## gas-phase reaction AsH2(NEtMe) → AsH2 + NEtMe
a collision-limit estimate on CCSD(T)//PBE0-D3(BJ) results
remark: not checked against measurements
log10 of an upper bound on the high-pressure rate constant in s⁻¹ (200 °C): -5.7
log10 of an upper bound on the high-pressure rate constant in s⁻¹ (300 °C): -1.4
log10 of an upper bound on the high-pressure rate constant in s⁻¹ (400 °C): 1.6

## a free-standing (011) film of 8 cation layers cut from monoclinic (P21/c) HfO2, with 3 × (O added as a peroxide) on each face per 37 Å² cell
LDA on r²SCAN+rVV10 geometries results
remark: not checked against measurements
surface energy (mean of both faces, relative to the crystal and free O2 at 0 K): 2.05 J/m²
energy relative to the bulk monoclinic (P21/c) phase and free O2 at 0 K: 596.7 meV per cation
energy change from the bare film (per O added as a peroxide, taking up O2, negative if favorable): 0.170 eV
magnitude of the difference between its faces' vacuum levels: 1.20 eV

## 2H-MoSe₂, Re dopant on a Mo site, with the pure elements as reservoirs
HSE06 results
remark: a hybrid suits this metal reservoir poorly; not checked against measurements
formation energy with Fermi level in mid gap: 1.49 eV
most stable charge with Fermi level in mid gap: 1 e
formation energy with Fermi level at valence band top (charge +1): 0.78 eV
formation energy with Fermi level at valence band top (charge 0): 1.73 eV
formation energy with Fermi level at valence band top (charge -1): 3.09 eV

## the gas-phase ion-pair formation e⁻ + CF3CH=CF2 → CF3CCF2⁺ (rearranged) + H⁻ + e⁻, parent molecule: 1,1,3,3,3-pentafluoropropene
r²SCAN-D4//ωB97X-D3(BJ) results
remark: not checked against measurements
thermochemical threshold energy at 0 K: 11.77 eV

## Na + Co system (two neutral atoms in free space), lowest electronic state found, head-on collision, by centre-of-mass energy
scalar-relativistic CCSD(T) results
remark: not checked against measurements; less sure, as one determinant describes the pair poorly
distance of closest approach (at 3000 eV): 0.2737 Å

## CCHCCHCO on Ru(0001)
optB88-vdW//rev-vdW-DF2 results
remark: the same calculation in rev-vdW-DF2 missed its lab check
formation energy (against CH4(g), H2O(g) and H2(g)): 4.95 eV

## β-Ga₂O₃ (space group C2/m), C dopant on an O site complexed with an O vacancy defect, charge +1, spin 1/2, on the O site with 3 Ga at a mean 1.91 Å and the O site with 4 Ga at a mean 2.01 Å, about Cs symmetry, nucleus: Ga with 4 O at 1.79 to 2.04 Å, part of the defect, 4.96 Å from the atom with the most spin
DD-PBE0 on HSE06 geometries results
remark: this charge is never the stable one
quadrupole coupling eQVzz/h of ⁶⁹Ga: 62.1 MHz
net spin on the atom (in its Voronoi cell): 0.000 electrons

## aluminum- and yttrium-doped Pca2_1 ZrO₂ with the two dopants on 3.12% and 3.12% of the cation sites respectively and 1.56% of the O sites vacant for charge compensation, stress-free, one quasi-random Zr30AlYO63 cell
PBEsol results
remark: not checked against measurements
Hill bulk modulus: 195 GPa
Hill shear modulus: 93 GPa

## electron-impact ion-pair formation from gas-phase Mo(PF₃)₅ yielding Mo(PF₃)₄⁺ and PF₃⁻
r²SCAN-D4//ωB97X-D3(BJ) results
remark: not checked against measurements
thermochemical threshold energy at 0 K: 10.08 eV

## CH₂NCH* → CH₂NC* + H* on the N-terminated ε-TaN(10-11) surface
RPBE//rev-vdW-DF2 results
remark: the barrier may be too low, as DFT didn't follow the whole path
activation barrier from the adsorbed reactant: 1.15 eV

## beta-Si₃N₄, Al dopant on a Si site complexed with a C dopant on a Si site, charge 0, C1 symmetry
HSE06 at r²SCAN's lattice results
mean distance from C to 3 N neighbours (for the defect's C): 1.383 Å

## Ta in place of one Si atom 4.5 Å below the Si-terminated IrSi(011) surface, axes b < a < c
rev-vdW-DF2 results
remark: a whole plane shifted sideways, so it may depend on the slab's size
height of Ta above the clean surface's top atoms: -4.51 Å
displacement of Ta from the lattice site: 0.59 Å
distance from Ta to the nearest Ir: 2.48 Å
distance from Ta to the nearest Si: 2.90 Å
Bader charge of Ta: 1.53 e
largest displacement of a host atom: 0.65 Å

## elementary step MoO₂I* + * → MoOI* + O* on Mo(110)
rev-vdW-DF2 results
remark: this method missed its lab check; a bond is so stretched that an adsorbate may be little more than its pieces; the saddle has no imaginary mode on a rigid slab; an earlier saddle may be higher
activation barrier from the adsorbed reactant: 0.28 eV

## 4H-PrAlO₃, stress-free, space group P31c
r²SCAN+rVV10 results
remark: not checked against measurements; the 4H hexagonal cell's phonons weren't tested
mean bond length of Pr: 2.622 Å
effective coordination number of Pr: 10.1
mean bond length of Al: 1.883 Å
effective coordination number of Al: 5.9

## dissociative electron ionisation of an isolated RuF(CO)₃ molecule into RuF(CO)₂⁺, neutral CO and 2 outgoing electrons
ωB97M-V//ωB97X-D3(BJ) results
remark: not checked against measurements; a ground state's spin is unsure
thermochemical threshold energy at 0 K: 10.01 eV

## SiO₂ (amorphous, Si:OH = 6:1, model formula Si₃₆O₇₅H₆), one CH4 molecule, at one cell's lowest site, centred 3.13 Å from the nearest atom of the undisturbed glass, closest contact H to O 2.43 Å, at rest
r²SCAN+rVV10 results
remark: the glass is a bond-switching model
Bader charge of the molecule: 0.01 e
longest bond length in the molecule: 1.091 Å
largest displacement of an atom of the glass: 0.12 Å
strain energy of the glass: 0.03 eV